Calculated properties

[DFT-PBEsol] Ga (space group Pa-3): reflectivity at 589 nm = 93.77 %, optical constant n at 589 nm = 0.859, extinction coefficient k at 589 nm = 7.188, optical constant n at 193 nm = 0.129, extinction coefficient k at 193 nm = 2.166; vs measured: Ga (phase not stated): refractive index 0.84 (at 488 nm, labelled extraordinary ray)